Task: estimate the LDA result for Cu2CdSiSe4 (space group Ama2).
Answer: density of states within about 0.4 eV of the Fermi energy 0.347 states/eV per atom

Q: What does r²SCAN+rVV10 give for C4H2N2Te4 (space group P21/c) (at p = 4.5 GPa) (remark: doubtful: it relaxed to a cell whose proportions differ from the given one's by over 8%)?
A: The density of states within about 0.4 eV of the Fermi energy is 0.258 states/eV per atom.

Q: What does PBEsol give for CoIr2Ni3Pd2Si4 (space group Fmm2) (C2-type ordering)?
A: The density of states within about 0.4 eV of the Fermi energy is 0.538 states/eV per atom and the energy per atom referenced to the Fmm2 atomic arrangement is -0.329 meV atom⁻¹.

Q: What does HSE06 give for Ge3Sc5 (space group P63/mcm) (+0.8% [1-100] uniaxial strain)?
A: The density of states within about 0.4 eV of the Fermi energy is 0.422 states/eV per atom, the E_strain is 0.793 meV atom⁻¹ and the uniaxial stress σ (positive in tension) is 1.575 GPa.

Q: What does PBEsol give for Al10Cu2MoW3 (space group P4/mmm) (under biaxial strain of +1% in the (001) plane) (remark: doubtful: the average over energy may be far from the value at the Fermi level itself, and can even change the other way)?
A: The density of states within about 0.4 eV of the Fermi energy is 0.190 states/eV per atom.

Q: What does optB88-vdW give for HfZrTi2Si8 (space group Pm) (+1.6% biaxial strain in the (100) plane)?
A: The density of states within about 0.4 eV of the Fermi energy is 0.299 states/eV per atom.

Q: What does AM05 give for GePtSiY (space group C2/m)?
A: The density of states within about 0.4 eV of the Fermi energy is 0.326 states/eV per atom.

Task: estimate the r²SCAN result for Cu6Fe2S8Zr (space group P-4m2) (remark: not the ground state; doubtful: the average over energy may be far from the value at the Fermi level itself, and can even change the other way).
Answer: density of states within about 0.4 eV of the Fermi energy 0.469 states/eV per atom